First-principles data

We ran MACE-MPA-0 (machine-learned potential) on Pb₂SSe (space group Imma, No. 74) and found that its G_VRH is 22.74 GPa, its modulus of elasticity (Hill average) is 58.64 GPa, its highest Gamma-point phonon wavenumber of the calculated cell is 191.1 cm⁻¹ and its energy relative to the R-3m ordering is 2.649 meV/atom. We ran PET-MAD-S 1.6 (machine-learned potential) on Ti₂NbN₃ (space group C2/m, No. 12) (shear strain of +3.6% between the [010] and [100] directions) and found that its energy difference ΔE with respect to the unstrained lattice is 5.236 meV/atom and its shearing stress is 4.743 GPa. When In₃AlO₆ (space group R3, No. 146) ((0001) in-plane biaxial strain of -3.6%) is calculated with PBE+D2, the theoretical direct band gap is 2.105 eV. When MgCdSn₂O₆ (space group R3, No. 146) is calculated with AM05 (remark: doubtful: it includes the strain energy of another functional's geometry), the E_f is -1.73 eV per atom.